## methylated amorphous SiO2 (a model of SiOCH), with 2.8 Si-CH3 and 1.4 OH per nm², reaction O-H* + SiH3Cl → O-SiH3* + HCl, 1.45 nm² cell, gas at 10 Pa
transition-state theory on r2SCAN+rVV10 results
remark: not checked against measurements; one patch of a glass that a learned potential made; the slab may have a lower form
Arrhenius activation energy of desorption of the gaseous product (250 °C): 0.17 eV
log10 of the prefactor of desorption of the gaseous product in s⁻¹ (250 °C): 14.6
log10 of the rate constant of desorption of the gaseous product in s⁻¹ (250 °C): 13.0